Simulation summary

r2SCAN, with a whole hole gives CrTa17N9 (Cm) (element: N, hole: whole) a N K-edge XANES first-peak cross section (full core hole) of 1.986 Mb.